Sr2Zn3Al5 (P-4m2), -3% biaxial strain in the (110) plane; r2SCAN; E(ε) − E(0): 14.68 meV atom⁻¹; avg. in-plane stress (+ = tension): -3.856 GPa
In4GaP3As2 (Imm2), +1% biaxial strain in the (001) plane; PET-OMat-S (machine-learned potential); E(ε) − E(0): 1.324 meV atom⁻¹; avg. in-plane stress (+ = tension): 0.766 GPa
orthorhombic tungsten trioxide (Pbcn), -1% (001) biaxial strain; r2SCAN; E(ε) − E(0): 0.394 meV atom⁻¹; avg. in-plane stress (+ = tension): -0.817 GPa
Pb5HgS6 (C2/m), +1.6% (001) biaxial strain, out-of-plane dimension fixed; r2SCAN; E(ε) − E(0): 4.523 meV atom⁻¹; avg. in-plane stress (+ = tension): 1.743 GPa
Au2Ag6Bi (Immm), +1.5% shear strain between [100] and [001]; PBEsol; E(ε) − E(0): 0.591 meV atom⁻¹; τ: 0.686 GPa
CuGaTi2O6 (R3), -3.6% (10-10) biaxial strain, out-of-plane dimension fixed; PBEsol; E(ε) − E(0): 39.63 meV atom⁻¹; avg. in-plane stress (+ = tension): -18.48 GPa
rutile-type ruthenium dioxide, [100], [001] shear strain component = +4.5%; GFN1-xTB (tight binding); E(ε) − E(0): 4.897 meV atom⁻¹; τ: 3.272 GPa
PtLi7 (Fm-3m), +1% (001) biaxial strain; MS-B86bl; E(ε) − E(0): 0.127 meV atom⁻¹; avg. in-plane stress (+ = tension): 0.322 GPa
SnPtS4 (P-4m2), +3% strain applied along the [001] axis; MACE-MPA-0 (machine-learned potential); E(ε) − E(0): 3.109 meV atom⁻¹; longitudinal stress in uniaxial tension (+) or compression (−): 1.471 GPa
HgSe (mercury selenide) (P3221), +2.4% [1-100] uniaxial strain, lateral dimensions fixed; PBEsol; E(ε) − E(0): 1.891 meV atom⁻¹; longitudinal stress in uniaxial tension (+) or compression (−): 0.987 GPa
y-yttrium disilicate, +2% (001) biaxial strain, out-of-plane dimension fixed; PBEsol; E(ε) − E(0): 7.975 meV atom⁻¹; avg. in-plane stress (+ = tension): 5.114 GPa
Sn2PtSe6 (C2/m), +1% (001) biaxial strain; r2SCAN+rVV10; E(ε) − E(0): 1.039 meV atom⁻¹; avg. in-plane stress (+ = tension): 0.695 GPa
PbSnSe2 (Amm2), -1% strain applied along the [010] axis; LDA; E(ε) − E(0): 0.501 meV atom⁻¹; longitudinal stress in uniaxial tension (+) or compression (−): -0.609 GPa
Ruddlesden-Popper Ca3Ti2O7, +1.5% (001) biaxial strain; r2SCAN; E(ε) − E(0): 4.302 meV atom⁻¹; avg. in-plane stress (+ = tension): 3.970 GPa
Ba2HfNbO6 (Fm-3m), +2% biaxial strain in the (111) plane; PET-OMAD-S (machine-learned potential); E(ε) − E(0): 10.02 meV atom⁻¹; avg. in-plane stress (+ = tension): 5.642 GPa
layered lithium chromium oxide, +1.6% [0001] uniaxial strain, lateral dimensions fixed; rigid-ion Morse (force field) (remark: not the ground state); E(ε) − E(0): 1.360 meV atom⁻¹; longitudinal stress in uniaxial tension (+) or compression (−): 3.049 GPa
N-Nb2O5 (C2/m), -3.6% biaxial strain in the (001) plane; optB88-vdW; E(ε) − E(0): 39.51 meV atom⁻¹; avg. in-plane stress (+ = tension): -12.19 GPa
In6S7 (hexaindium heptasulfide) (P21/m), -2.25% (010) biaxial strain; PBEsol; E(ε) − E(0): 6.489 meV atom⁻¹; avg. in-plane stress (+ = tension): -1.991 GPa
ZnGaF5 (Immm), -3% strain applied along the [100] axis; HSE06 (remark: doubtful: two programs disagree under PBEsol); E(ε) − E(0): 8.288 meV atom⁻¹
RuIrO4 (Cmmm), +3% strain applied along the [010] axis; PET-OMat-S (machine-learned potential); E(ε) − E(0): 11.29 meV atom⁻¹; longitudinal stress in uniaxial tension (+) or compression (−): 10.88 GPa
ordered Ga0.5Al0.5P0.5As0.5 (Pmm2), +1.5% (100) biaxial strain; SevenNet-l3i5+D3(BJ) (machine-learned potential); E(ε) − E(0): 4.283 meV atom⁻¹; avg. in-plane stress (+ = tension): 2.122 GPa
HfSi5N8 (I-4), +2% (001) biaxial strain; PBEsol; E(ε) − E(0): 6.827 meV atom⁻¹; avg. in-plane stress (+ = tension): 5.467 GPa
PbCd3SeTe3 (Pmm2), +0.5% (001) biaxial strain; r2SCAN; E(ε) − E(0): 0.130 meV atom⁻¹; avg. in-plane stress (+ = tension): 0.145 GPa
Cs2PtI6 (cesium platinum iodide) (Fm-3m), -0.75% (111) biaxial strain; optB88-vdW; E(ε) − E(0): 0.635 meV atom⁻¹; avg. in-plane stress (+ = tension): -0.328 GPa